Crystal	Space group	Theory	Remark	Mixing enthalpy with respect to C2/m In4SnO8 and C2/m Al4SnO8 [meV atom⁻¹]
Al3InSnO8	Cm, No. 8	LDA	doubtful: it includes the strain energy of another functional's geometry	18.33
AlIn3SnO8	Cm, No. 8	HSE06	doubtful: it includes the strain energy of another functional's geometry	6.395